chalcopyrite CuFeS2; r²SCAN+D3 (remark: D3 may have made this false; the highest of several in any direction; with PBEsol+U's ε∞); LO phonon at Γ 393 cm⁻¹
brucite (Mg(OH)2); DFT (r2SCAN) (remark: the highest of several in any direction); LO phonon at Γ 3857 cm⁻¹
ZrSnS3 (Pnma); revPBE+D3 (remark: the highest of several in any direction); LO phonon at Γ 343 cm⁻¹
geikielite (MgTiO3) (R-3); PBE0 (remark: the highest of several in any direction); LO phonon at Γ 834 cm⁻¹
orthorhombic Li2GeO3 (Cmc21); r²SCAN+D3 (remark: the highest of several in any direction); LO phonon at Γ 911 cm⁻¹
InTe (Fm-3m); AM05 (remark: the same as its TO mode, since it is a metal in this method); LO phonon at Γ 86.9 cm⁻¹
trigonal Li2ZrF6; r²SCAN0 (remark: the highest of several in any direction); LO phonon at Γ 650 cm⁻¹
tetragonal WOCl4 (I4); HSE06+D3 (remark: D3 may have made this false; the highest of several in any direction); LO phonon at Γ 961 cm⁻¹
kalininite (ZnCr2S4); RPBE (remark: the highest of several); LO phonon at Γ 360 cm⁻¹
t-Na3SbS4; RPBE (remark: the highest of several in any direction); LO phonon at Γ 377 cm⁻¹
tetragonal BaWO4; r²SCAN+D4 (remark: the highest of several in any direction); LO phonon at Γ 904 cm⁻¹
spinel CdCr2O4; PBE+D3 (remark: the highest of several); LO phonon at Γ 630 cm⁻¹